DFT results

At the r2SCAN+D3(BJ) level, Al₂B (space group P3̄m1, no. 164) shows a frequency of the lowest Γ-point optical mode (negative values denote imaginary frequencies) of 278.4 cm⁻¹.
At the r2SCAN+SOC level, ZrPd₂Au (space group I4/mmm, no. 139) (pressure: 20 GPa) shows a D(E) averaged from about 0.2 eV below to about 0.2 eV above EF of 0.292 states/eV per atom and an average electron speed at the Fermi level of 6.312 10⁵ m/s.